Computed values

1. B2 Ir2 Ru1 [P63/mmc]: r2SCAN crystal density 15.07 g/cc, formation energy ΔE_cp relative to the most competing phases 52 meV atom⁻¹, cohesive energy (E_coh) 6.81 eV per atom, density of states at the Fermi level 0.57 per eV per atom
2. Nb2 S6 Ti1 [P-3m1]: LDA magnetization M 0.00 μB per atom
3. α-BaZr(PO4)2: r2SCAN ΔH_f -3.08 eV per atom
4. Ir2 La1 Si1 (116) [I41/amd]: r2SCAN surface energy per unit area 1.53 J m⁻²
5. Bi6 O12 W1 [R-3]: r2SCAN+rVV10 volume 15.2 A^3/atom
6. Ag1 Au11 Be6 O24 [Cm]: r2SCAN+rVV10 ΔH_f -0.92 eV per atom
7. UZrN2 [R-3m]: PBEsol elastic shear modulus 116 GPa, modulus of elasticity in tension 299 GPa
8. YNi3P3 [I4/mmm], (105) surface, no spin: r2SCAN surface energy per unit area 1.11 J m⁻²
9. Al1 La1 O5 Sr2 [Ima2]: a calculation of Ce³⁺'s light (r2SCAN+U ΔSCF and a learned potential's force constants) width of each of the two Ce³⁺ emission bands at 300 K 291 meV
10. InOF [Pbcm]: r2SCAN+rVV10 ΔH_f -2.32 eV per atom
11. Ba1 Pt1 Te2 [Cmcm]: r2SCAN+rVV10 bulk modulus B_0 32 GPa
12. Co5 Fe1 Mn2 Sn2 [I4/mmm]: r2SCAN magnetization M 1.91 μB per atom